* α-cristobalite SiO2(101) with 4.9 single silanols per nm², O atom (in C6H18HfMgN3O; bonded to Hf and Mg; accepting an H bond from O) of the adsorbed product of the step Mg-O-H* + Hf(NMe2)4 → Mg-O-Hf(NMe2)3* + HNMe2 (earlier: MgCp2 binds at O-H and loses Cp as CpH, then H2O replaces the grafted group's Cp with OH, releasing CpH), coverage 0.61 per nm²: PBEsol ΔSCF on r2SCAN+rVV10 geometries (remark: its lab check passed, but had no case like this; the product may have lower forms) O 1s XPS binding energy referred to the vacuum level of the surface before adsorption and calibrated to a single measured peak 535.49 eV, O 1s CLS relative to the substrate component -2.45 eV
* hydroxylated monoclinic HfO2 (-111) facet with 2.3 terminal OH and 2.3 μ-OH groups per nm², O atom (in C2H3O2; bonded to C, and to Hf of the surface; one of 2 alike) of reacted acetic acid (split into C2H3O2 (on Hf) and H (on O)), adsorbate coverage of 0.76 per nm²: r2SCAN ΔSCF on r2SCAN+rVV10 geometries (remark: its lab check passed, but had no case like this; other products may be lower) O 1s XPS binding energy referred to the vacuum level of the surface before adsorption and calibrated to a single measured peak 537.22 eV, O 1s CLS relative to the substrate component 2.02 eV, initial-state contribution to the substrate-referenced oxygen 1s binding-energy shift 0.92 eV, final-state component of the O 1s CLS (referenced to the substrate line) 1.10 eV
* amorphous Al2O3 with 7.2 F per nm², surface O atom (bonded to 3 Al; 3.7 Å below the adsorbate-free surface's top heavy atom) beside intact adsorbed AlEt3, coverage 0.90 per nm²: r2SCAN ΔSCF on r2SCAN+rVV10 geometries (remark: its lab check passed, but had no case like this; one small patch, and a learned potential made the glass; the surface is metastable, as it has a lower form; partly dissociated, with a bond stretched by over 18%; a bond of the surface opens) O 1s XPS binding energy referred to the vacuum level of the surface before adsorption and calibrated to a single measured peak 537.45 eV, O 1s CLS relative to the substrate component -0.27 eV, initial-state contribution to the substrate-referenced oxygen 1s binding-energy shift -0.37 eV, final-state component of the O 1s CLS (referenced to the substrate line) 0.10 eV